Calculated properties

With HSE06, we obtain for Y2O2S in P63/mmc a calculated minimum direct energy gap of 4.13 eV.